Simulation summary

Calculations on the N(O)–Mo(In) pair in c-indium(III) oxide (charge +1, spin 1/2, on the In site with 6 O at a mean 2.19 Å, about C1 symmetry, nucleus: In with 6 O at 2.12 to 2.27 Å, 3.37 Å from the atom with the most spin) with DD-PBE0 on HSE06 geometries (remark: the isotropic part lacks core polarization) yield a ¹¹⁵In isotropic hyperfine constant of 187 MHz and an anisotropic ¹¹⁵In hyperfine interaction constant b (A∥ = a + 2b) of 4.19 MHz.